At the r2SCAN-D4//ωB97X-D3(BJ) level, the gas-phase dissociative electron attachment e⁻ + PH2(NHMe) → PH(NHMe)⁻ + H (remark: not checked against measurements) shows a minimum energy thermochemically required for the reaction at 0 K of 2.50 eV. At the r2SCAN-D4//ωB97X-D3(BJ) level, the gas-phase reaction e + MoFCl5 → MoCl5 + F⁺ + 2e (remark: not checked against measurements) shows a minimum energy thermochemically required for the reaction at 0 K of 20.78 eV. According to r2SCAN-D4//ωB97X-D3(BJ), the gas-phase ion-pair formation e⁻ + Ni(CO)3(CNMe) → Ni(CO)2(CNMe)⁻ + CO⁺ + e⁻ (CNMe: methyl isocyanide) (remark: not checked against measurements) has a minimum energy thermochemically required for the reaction at 0 K of 14.24 eV. At the B2GP-PLYP-D3(BJ)//ωB97X-D3(BJ) level, dissociative electron ionisation of an isolated RuI2(CO)2 molecule into RuI2(CO)⁺, neutral CO and 2 outgoing electrons (remark: not checked against measurements; a ground state's spin is unsure) shows a minimum energy thermochemically required for the reaction at 0 K of 10.33 eV. According to PBE0-D3(BJ)//ωB97X-D3(BJ), the gas-phase dissociative ionization e⁻ + ZnCpEt → ZnCp⁺ + C2H5 + 2 e⁻ (remark: not checked against measurements) has a minimum energy thermochemically required for the reaction at 0 K of 10.24 eV. According to r2SCAN-D4//ωB97X-D3(BJ), the gas-phase dissociative ionization e⁻ + SiMe3Cl → SiMe2Cl⁺ + CH3 + 2 e⁻ (remark: not checked against measurements) has a minimum energy thermochemically required for the reaction at 0 K of 10.44 eV. At the CCSD(T)//ωB97X-D3(BJ) level, the gas-phase ion-pair formation e⁻ + W(OMe)2 → W(OMe)⁺ + OCH3⁻ + e⁻ (remark: not checked against measurements; a ground state's spin is unsure) shows a minimum energy thermochemically required for the reaction at 0 K of 10.76 eV. At the CCSD(T)//ωB97X-D3(BJ) level, the CH3CCH2⁺ + F + 2e⁻ channel in electron ionization of gas-phase CH3CF=CH2 (parent molecule: 2-fluoropropene) shows a minimum energy thermochemically required for the reaction at 0 K of 12.87 eV. At the CCSD(T)//ωB97X-D3(BJ) level, dissociative ionization of gaseous Ru(C2H4)(CO)2 by electron impact to give Ru(C2H4)(CO) + CO⁺ + 2 e⁻ (remark: not checked against measurements; a ground state's spin is unsure) shows a minimum energy thermochemically required for the reaction at 0 K of 15.79 eV. At the PBE0-D3(BJ)//ωB97X-D3(BJ) level, the gas-phase dissociative electron attachment e⁻ + ZrCl3(OPh) → ZrCl2(OPh)⁻ + Cl (remark: not checked against measurements) shows a minimum energy thermochemically required for the reaction at 0 K of 3.90 eV. According to ωB97M-V//ωB97X-D3(BJ), the gas-phase dissociative ionization e⁻ + Nb(NtBu)F2 → Nb(NtBu)F⁺ + F + 2 e⁻ (remark: not checked against measurements) has a minimum energy thermochemically required for the reaction at 0 K of 13.27 eV. According to B2GP-PLYP-D3(BJ)//ωB97X-D3(BJ), the gas-phase dissociative ionization e⁻ + triazole → C2H2N3 (SMILES C1=NC=N[N]1) + H⁺ + 2 e⁻ (parent molecule: 1,2,4-triazole) (remark: this method's mean absolute error is over its lab check's limit) has a minimum energy thermochemically required for the reaction at 0 K of 18.23 eV. At the PBE0-D3(BJ)//ωB97X-D3(BJ) level, the gas-phase dissociative ionization e⁻ + AlMe(CF3) → Al(CF3)⁺ + CH3 + 2 e⁻ (remark: not checked against measurements) shows a minimum energy thermochemically required for the reaction at 0 K of 10.43 eV. According to CCSD(T)//ωB97X-D3(BJ), the gas-phase dissociative ionization e⁻ + Si(iPr)Cl2 → Si(iPr)Cl + Cl⁺ + 2 e⁻ (remark: not checked against measurements) has a minimum energy thermochemically required for the reaction at 0 K of 16.26 eV. At the B2GP-PLYP-D3(BJ)//ωB97X-D3(BJ) level, F atom elimination from SFBr upon gas-phase electron capture to leave the SBr⁻ anion (remark: not checked against measurements) shows a minimum energy thermochemically required for the reaction at 0 K of 0.88 eV. At the r2SCAN-D4//ωB97X-D3(BJ) level, the gas-phase dissociative electron attachment e⁻ + InH2(tBu) → InH2 + tBu⁻ (remark: not checked against measurements) shows a minimum energy thermochemically required for the reaction at 0 K of 2.11 eV. According to CCSD(T)//ωB97X-D3(BJ), dissociative ionization of gaseous Sc(SH)2 by electron impact to give Sc(SH) + SH⁺ + 2 e⁻ (remark: not checked against measurements; a ground state's spin is unsure) has a minimum energy thermochemically required for the reaction at 0 K of 14.18 eV. At the ωB97M-V//ωB97X-D3(BJ) level, the gas-phase dissociative ionization e⁻ + IrO2I → IrO2⁺ + I + 2 e⁻ (remark: not checked against measurements; includes a large, rough spin-orbit shift) shows a minimum energy thermochemically required for the reaction at 0 K of 12.98 eV. According to r2SCAN-D4//ωB97X-D3(BJ), the polar dissociation of an isolated W(OH)3 molecule to W(OH)2⁺ and OH⁻ by electron impact (remark: not checked against measurements; a ground state's spin is unsure) has a minimum energy thermochemically required for the reaction at 0 K of 9.62 eV. At the ωB97M-V//ωB97X-D3(BJ) level, the gas-phase reaction e + ZrCl4(C2H4) → ZrCl3(C2H4) + Cl⁺ + 2e (remark: not checked against measurements) shows a minimum energy thermochemically required for the reaction at 0 K of 17.02 eV. At the B2GP-PLYP-D3(BJ)//ωB97X-D3(BJ) level, the gas-phase dissociative ionization e⁻ + Ru(allyl)I → RuI + allyl⁺ + 2 e⁻ (remark: not checked against measurements) shows a minimum energy thermochemically required for the reaction at 0 K of 11.25 eV. According to PBE0-D3(BJ)//ωB97X-D3(BJ), the dissociative attachment process e + PO2Br → Br⁻ + PO2 in the gas phase (remark: not checked against measurements) has a minimum energy thermochemically required for the reaction at 0 K of -0.40 eV. At the CCSD(T)//ωB97X-D3(BJ) level, the gas-phase dissociative ionization e⁻ + AlMe2I → AlMeI + CH3⁺ + 2 e⁻ (remark: not checked against measurements) shows a minimum energy thermochemically required for the reaction at 0 K of 13.29 eV. According to r2SCAN-D4//ωB97X-D3(BJ), dissociative electron ionisation of an isolated AsH(SiH3) molecule into AsH⁺, neutral SiH3 and 2 outgoing electrons (remark: not checked against measurements) has a minimum energy thermochemically required for the reaction at 0 K of 12.32 eV. At the r2SCAN-D4//ωB97X-D3(BJ) level, the gas-phase dissociative ionization e⁻ + GaMe2(nBu) → GaMe(nBu)⁺ + CH3 + 2 e⁻ (remark: not checked against measurements) shows a minimum energy thermochemically required for the reaction at 0 K of 8.59 eV. According to PBE0-D3(BJ)//ωB97X-D3(BJ), the gas-phase dissociative ionization e⁻ + Cu(OEt) → Cu + OEt⁺ (rearranged) + 2 e⁻ (remark: not checked against measurements) has a minimum energy thermochemically required for the reaction at 0 K of 8.66 eV. According to PBE0-D3(BJ)//ωB97X-D3(BJ), the gas-phase dissociative ionization e⁻ + Hf(OEt)4 → Hf(OEt)3 + OEt⁺ (rearranged) + 2 e⁻ (remark: not checked against measurements) has a minimum energy thermochemically required for the reaction at 0 K of 11.26 eV. At the ωB97M-V//ωB97X-D3(BJ) level, the gas-phase ion-pair formation e⁻ + Sc(SH) → Sc⁺ + SH⁻ + e⁻ (remark: not checked against measurements; a ground state's spin is unsure; spin-contaminated) shows a minimum energy thermochemically required for the reaction at 0 K of 7.41 eV. At the B2GP-PLYP-D3(BJ)//ωB97X-D3(BJ) level, the gas-phase dissociative ionization e⁻ + Nb(NEt2)2 → Nb(NEt2) + NEt2⁺ (rearranged) + 2 e⁻ (remark: not checked against measurements) shows a minimum energy thermochemically required for the reaction at 0 K of 8.91 eV. At the B2GP-PLYP-D3(BJ)//ωB97X-D3(BJ) level, the gas-phase dissociative ionization e⁻ + V(OMe)4 → V(OMe)3 + OCH3⁺ (rearranged) + 2 e⁻ (remark: not checked against measurements) shows a minimum energy thermochemically required for the reaction at 0 K of 10.89 eV. According to PBE0-D3(BJ)//ωB97X-D3(BJ), the gas-phase dissociative ionization e⁻ + BH3(NMe3) → BH3⁺ + NMe3 + 2 e⁻ (remark: not checked against measurements) has a minimum energy thermochemically required for the reaction at 0 K of 13.34 eV. At the B2GP-PLYP-D3(BJ)//ωB97X-D3(BJ) level, the gas-phase dissociative ionization e⁻ + SnBr4 → SnBr3 + Br⁺ + 2 e⁻ (remark: not checked against measurements) shows a minimum energy thermochemically required for the reaction at 0 K of 14.60 eV.